* SiGe (P-6m2), +1.5% biaxial strain in the (10-10) plane: GW (G₀W₀@r2SCAN) calculated VBM–CBM gap 0.8 eV; vs experimental value: Si0.5Ge0.5 (alloy, amorphous): optical gap = 1.43 eV (film, hydrogenated a-Si,Ge:H, about 50 at.% Ge, magnetron sputtered, Tauc plot)
* PtSiS (Pca2₁, #29): MS-B86bl formation enthalpy -0.6 eV per atom
* FeOF (P41212): r²SCAN (remark: not the ground state) atomic volume 11 Å3/atom
* Li₂CrBr₄ (C2/m, #12): HSE atomic volume 24 Å3/atom
* Sc2Ni9Ga (P4/mmm), +1.2% biaxial strain in the (001) plane: HSEsol (remark: doubtful) atomic volume 12 Å3/atom
* Ni₉ZnSb₂ (P4/mmm, #123): GGA-PBEsol electronic density of states near the Fermi level (within about 0.4 eV) 0.827 states/eV per atom, degree of spin polarisation around E_F -7.16 %, max. atomic spin moment m_s 0.179 μ_B
* CuGaSeTe (R3m, #160): PET-OMat-S (machine-learned potential) K_0 50 GPa
* Nb₈Re (I4/mmm, #139): HSE12s calculated VBM–CBM gap 0.0 eV
* NbWMo₂ (Fm3̄m, #225), in the unit cell of NbWCr₂: mBEEF electronic density of states near the Fermi level (within about 0.2 eV) 0.491 states/eV per atom
* Pd6HfGe4 (P-6m2), on the lattice of Ni6HfGe4: PET-OMat-S (machine-learned potential) K_0 381 GPa
* Ag₁₀Au₂AlIn₃ (Pmmm, #47): MACE-MPA-0 (machine-learned potential) formation enthalpy -0.1 eV per atom
* Mo2Ta2S5Te3 (P3m1): HSE (remark: doubtful) electronic density of states near the Fermi level (within about 0.4 eV) 0.211 states/eV per atom, degree of spin polarisation around E_F -33.62 %
* germanium carbide (GeC) (P6₃/mmc, #194), uniaxially strained by -2.4% along [0001]: rev-vdW-DF2 (remark: without LO-TO splitting) highest optical phonon frequency at Γ 843 cm⁻¹
* CaSc2Te4 (I422), on the lattice of CaAl2Te4: LDA calculated E_g^dir 0.508 eV
* ZrNi₂Cd₃ (P6/mmm, #191): PET-OMat-S (machine-learned potential) atomic volume 18 Å3/atom
* Y₂Pt₄ZnGa₃ (P4̄m2, #115), uniaxially strained by -2.4% along [110]: r²SCAN lattice parameter a 4.028 Å, length of lattice vector c 11.13 Å, mass per unit volume 11.34 g/cm³, average distance from each atom to its closest neighbor 2.607 Å, shortest Y–neighbor distance in the first coordination shell 3.025 Å, longest Y bond length in the first coordination shell 3.470 Å
* Rh₇Ag (Fm3̄m, #225): HSE calculated VBM–CBM gap 0.0 eV
* Ba2UCoS6 (Fm-3m): N12-SX net magnetization 0.1 μ_B/atom
* CoCu₅Pd₃ (Imm2, #44): GGA-PBEsol atomic volume 12 Å3/atom
* LiSe₈ (Cm, #8): GGA-PBEsol formation enthalpy 0.0 eV per atom
* YMn₂C₂ (I4/mmm, #139), nonmagnetic calculation: LDA electronic density of states near the Fermi level (within about 0.4 eV) 0.882 states/eV per atom
* In4AlP3Sb2 (Imm2): PET-MAD-S 1.6 (machine-learned potential) softest optical mode frequency at q = 0 (negative if unstable) 35.22 cm⁻¹
* SrZnC₂O₆ (R3̄, #148): r²SCAN calculated E_g^dir 5.436 eV
* Zr₂NiSi₃ (P6₃/mmc, #194): HISS electronic density of states near the Fermi level (within about 0.4 eV) 0.256 states/eV per atom
* RhNi₇ (Fm3̄m, #225): r²SCAN (remark: without LO-TO splitting) highest optical phonon frequency at Γ 306 cm⁻¹
* MnRuCo₃Ni₃ (Amm2, #38): GGA-PBEsol electronic density of states near the Fermi level (within about 0.2 eV) 1.314 states/eV per atom, degree of spin polarisation around E_F 19.40 %, max. atomic spin moment m_s 2.858 μ_B
* CoNi3GeSi3 (R3), +3% biaxial strain in the (0001) plane: HSE calculated VBM–CBM gap 0.0 eV
* YTaN2O (Pmc21), at 10 GPa: SOGGA (remark: doubtful) hole effective mass (harmonic mean over directions) 0.659 m0
* CuVF₆ (R3̄, #148): r²SCAN G_Hill 24.15 GPa, E_VRH 59.24 GPa, elastic constant C11 59.40 GPa, elastic constant C12 8.39 GPa, elastic constant C13 30.72 GPa
* TiB₃ (R3̄m, #166): GGA-PBEsol electronic density of states near the Fermi level (within about 0.2 eV) 0.290 states/eV per atom
* Cu₂ZnCdGa₂S₆ (P1, #1): BLYP+U calculated E_g^dir 0.813 eV
* zinc selenogallate (ZnGa₂Se₄) (Fd3̄m, #227), uniaxially strained by -1.5% along [110]: N12 E_strain 1.324 meV/atom, uniaxial normal stress (compression negative) -1.189 GPa